DFT results

Rh2 adsorbed on the α-cristobalite SiO2(101) surface with 4.9 Si-H groups per nm², energetically lowest form found, including reactive binding to the surface / r²SCAN+rVV10 (remark: this method missed its lab check; it reacts with the surface, and a lower structure may well be missing) / binding energy per atom relative to isolated adatoms (positive = bound): 0.79 eV / energy per atom above the bulk-metal reference: 2.36 eV / average binding energy per atom of the supported cluster, free-atom reference (positive = bound): 3.43 eV
monoclinic HfO2 [P21/c], Ti on Hf's site next to interstitial H, in its lowest form at each charge / HSE06 (remark: the pair may not be bound; the supercell may bias an open shell's anisotropy; not checked against measurements) / lowest eigenvalue of the elastic dipole tensor in charge state -2, with the Fermi level at the VBM (positive for lattice expansion): -5.1 eV / elastic dipole P_mid (intermediate eigenvalue, positive for outward expansion of the crystal), charge -2, EF = VBM: 0.0 eV / largest principal value of the elastic dipole tensor in charge state -2 with the Fermi level at the VBM (positive for lattice expansion): 9.1 eV
glassy InGaZnO4, O atom (bonded to 1 In and 3 Zn; 3.22 Å from the defect) at an O vacancy holding one H (charge -1; as H on metal; the missing O was bonded to 2 In, 1 Ga and 1 Zn; nearest metals Zn at 1.6 Å, Ga at 2.2 Å, In at 2.4 Å, Ga at 3.1 Å and In at 3.3 Å) / r²SCAN (remark: such values missed their lab check; a learned potential made the glass; metals trap two of the electrons, and in HSE06 such forms are almost never as stable as charge +1) / oxygen-17 quadrupolar coupling C_Q: 2.99 MHz / quadrupolar asymmetry parameter ηQ: 0.85
β-Si3N4 [P63/m], Mg on Si's site next to P on Si's site, charge -1, atom: Mg with 4 N at 1.93 to 1.98 Å, part of the defect / PBEsol ΔSCF on r²SCAN geometries (remark: such values missed their lab check, which had only other elements; the frozen core may make Mg's shifts 10 to 20% too large) / Mg 2p core-level binding energy shift relative to substitutional Mg on the Si site in charge state -2: 0.71 eV
C at a Σ = 13 (31-40)[0001] symmetric tilt GB in hexagonal close-packed Ru, 0.83 nm² per solute atom / r²SCAN (remark: not checked against measurements; the host has moments that may be an artifact) / interstitial-solute surface segregation energy, bulk Ru reference, as-cleaved solute position (negative for favorable segregation): -1.24 eV
clean Mo(110), (ethylcyclopentadienyl)(pyrrolyl)ruthenium adsorbed, 1.12 nm² supercell / RPBE//r²SCAN+rVV10 (remark: not checked against measurements; the adsorbed molecule has a nearly broken bond) / molecular ΔE_ads (negative for binding): -1.60 eV
iPrOH adsorbed on AlN(0001), with NH2 on three in four of the top Al atoms and NH3 on the rest, adsorbed without dissociation, 1.00/nm² / r²SCAN+rVV10 (remark: the slab has an unscreened polarization field) / O-H(ads)···N hydrogen bond length (shortest, H···N): 1.89 Å / maximum change in O–H bond length upon adsorption: 0.022 Å
a shorted capacitor of polar (Pca21) Hf0.5Zr0.5O2 (001) between Ti-ended TiN(111) electrodes, 8 cation planes thick, ordered alloy, rock-salt TiN strained to fit the film, abrupt single-domain model, polarization counted from cubic fluorite, with 1/2 N added for each outermost cation at its top interface, polarized toward the top interface / r²SCAN+rVV10 (remark: the same calculation in HSE06 missed its lab check; a band edge is near the Fermi level in r2SCAN+rVV10, so carriers may spill into the film) / electron barrier Φe at the interface with negative bound polarization charge: 0.83 eV / Schottky barrier for electrons ΦBn (P toward the contact): 0.30 eV / depth of the valence-band maximum below the electrode Fermi level (P away from the interface): 3.75 eV / hole SBH at the interface on the head side of the polarization vector: 4.28 eV
the gas-phase dissociative electron attachment e⁻ + NbF2Cl2 → NbF2Cl⁻ + Cl / ωB97M-V//ωB97X-D3(BJ) (remark: not checked against measurements; a ground state's spin is unsure) / 0 K thermochemical threshold energy: 2.76 eV
4H-SiC [P63mc], vacancy of C next to a vacancy of Si, on the hexagonal site of Si and the quasi-cubic site of C, net spin 1 μB at charge +1 and 2 μB at charge 0 / DD-r²SCAN (remark: the spin is unsure; may be a broken-symmetry spin state; such barriers missed their lab check, and real ones can be far lower) / classical thermal barrier for hole capture from the 1D configuration-coordinate model, starting charge state 0: 0.92 eV / Marcus barrier for valence-band hole capture by the 0 charge state: 0.88 eV
dissociative (e,2e) reaction of gas-phase CoH2Cl leading to atomic Cl and rearranged CoH2⁺ / PBE0-D3(BJ)//ωB97X-D3(BJ) (remark: not checked against measurements; a ground state's spin is unsure; a species has a lower, rearranged form) / 0 K thermochemical threshold energy: 9.55 eV
Cl-terminated Si(001)-(2×1) stepped surface whose SB step edges are rebonded, reaction H2(g) + Cl* → H* + HCl(g) (exchange with a surface group; the two bonds swap partners) at a surface Si atom that is rebonded to a step, 4.73 nm² surface cell / rev-vdW-DF2//r²SCAN+rVV10 (remark: not checked against measurements) / E_ads before reaction (negative = bound): -0.08 eV / reaction energy ΔE, separated reactants → separated products: 0.77 eV / product-complex energy relative to the separated reactants (products adsorbed, not yet desorbed): 0.87 eV